r²SCAN+rVV10 gives MoCl5 adsorbed on a full inhibitor layer of (dimethylamino)trimethylsilane (bound by SiMe3(NMe2) → SiC3H9* + C2H6N*; 0.7 per nm²) on dehydrated a-SiO2 (1.4 free OH nm⁻², strained and exposed Si) (surface cell area 1.45 nm²) (remark: not checked against measurements; one patch of a glass that a learned potential made; the slab has a lower form) an energy change on adsorption of the intact molecule (negative if bound) of -0.88 eV.